First-principles data

Ni2TiS4 (P2/m); r²SCAN; cell volume per atom 16 Å3/atom
LuSbO4 (C2/m), without spin polarization; r²SCAN; theoretical density 8.00 g/cm^3; cohesive energy (E_coh) 5.59 eV/atom
U4Co3Ni (P-4m2); r²SCAN; theoretical density 16.48 g/cm^3; energy relative to competing phases -51 meV per atom; cohesive energy (E_coh) 5.31 eV/atom; total density of states (TDOS) at EF 0.64 per eV per atom
MgCrRu2 (Fm-3m); r²SCAN; cell volume per atom 13 Å3/atom
ZrFeSn2 (Cmcm); r²SCAN; formation energy from the elements -0.1 eV/atom
GdNbSiN4 (Pna21); r²SCAN (remark: the magnetic order is undecided); maximum local magnetic moment 6.89 μ_B; spontaneous magnetization 0.81 T; FM stabilisation energy against the most favourable competing order 0.0 meV per magnetic atom
CaMgBe4P4 (P2/m); AFQMC on cohesion (against r2SCAN); auxiliary-field quantum Monte Carlo correction to the cohesive energy -0.08 eV/atom
Fe6UO12 (R-3); HSE06; calculated smallest direct band-gap energy Eg,dir 3.18 eV
MnZnGe (P4/nmm); r²SCAN (remark: the magnetic order is undecided); maximum local magnetic moment 3.34 μ_B; spontaneous magnetization 0.00 T; spin polarization ratio at the Fermi energy (absolute value) 0.00 %; FM stabilisation energy against the most favourable competing order -1.6 meV per magnetic atom
La4YTi4N10 (C2/m); r²SCAN; formation energy from the elements -1.4 eV/atom
Cr2W2O9 (Pmmn); r²SCAN; cell volume per atom 14 Å3/atom
zinc-blende lithium fluoride (F-43m); r2SCAN+rVV10; net magnetic moment μ 0.0 μB/atom
Al6ON3 (P3m1); r²SCAN; cell volume per atom 13 Å3/atom
Ba2MnSi2O7Cl (P4bm); r²SCAN; K0 100 GPa; shear modulus 56 GPa; Young's modulus of elasticity 142 GPa
CaSO4 (calcium sulfate) (P-3); r²SCAN; ion-clamped dielectric constant (r²SCAN) 2.17; vs experiment: CaSO4 (anhydrite, Cmcm): electronic permittivity = 2.5 (polycrystal, at optical frequencies)
FeGaB (P2/c); r²SCAN; theoretical density 6.67 g/cm^3; energy relative to competing phases 42 meV per atom; cohesive energy (E_coh) 4.70 eV/atom; total density of states (TDOS) at EF 0.38 per eV per atom